First-principles data

monoclinic TiS$_{3}$ in P2$_{1}$/m, Ca at the Ti position (CaTi), 1 in 8 by r²SCAN+rVV10 → lattice constant a 5.031 Å, lattice constant b 3.449 Å, lattice constant c 9.070 Å, mean distance from the doped site to its 8 nearest neighbours 2.836 Å, change in volume per atom 5.046 %
Pd5Au2Zn2 in C2/m, (010) surface, 4.0 Å film by PBEsol → work function 5.16 eV
trigonal Au$_{2}$In$_{3}$ in P$\bar{3}$m1, Ag at the Au position (AgAu), 25% Ag by vdW-DF3-opt2 → density of states within about 0.4 eV of the Fermi level 0.379 states/eV per atom
tetragonal Zr$_{4}$NiGe in I422, Sb at the Ge position (SbGe), 1 in 4 by r²SCAN+SOC → density of states within about 0.4 eV of the Fermi level 1.062 states/eV per atom
orthorhombic Al$_{2}$PAs in Pca2$_{1}$, S at the As position (SAs), 1 in 8 by PBEsol → calculated widest gap near the Fermi level 0.375 eV, calculated gap between filled and empty levels 0.000 eV
MnNi5Zn6 in Immm, (001) surface, 5.6 Å film by PBEsol → mean distance to the nearest neighbour 2.436 Å, distance between the film's outermost nuclei 3.995 Å, shortest distance between two atoms 2.374 Å
Zr6CI12 in R-3 by SCAN0 (remark: doubtful) → calculated widest gap near the Fermi level 1.493 eV
orthorhombic Rb$_{2}$Mn$_{3}$Se$_{4}$ in Ibam, neutral Mn-on-Rb antisite defect (MnRb), 36-atom cell by PBEsol (remark: not the ground state) → net spin moment of the cell 64 μB, largest spin moment on one atom 4.365 μB
RhCoZnAl in F-43m, (110) surface, 6.2 Å film by r2SCAN (remark: doubtful) → density of states within about 0.2 eV of the Fermi level 0.447 states/eV per atom, spin polarisation near the Fermi level -14.56 %
tetragonal ScZrTiAl in P4/nmm by MACE-MPA-0 (machine-learned potential) → bulk modulus 96 GPa
rhombohedral Ta$_{3}$Nb$_{3}$Pd$_{2}$ in R32 by mBEEF → density of states within about 0.4 eV of the Fermi level 1.020 states/eV per atom
orthorhombic PbFe$_{2}$SnO$_{6}$ in Pmn2$_{1}$ by HSE06 (remark: not the ground state) → largest spin moment on one atom 4.101 μB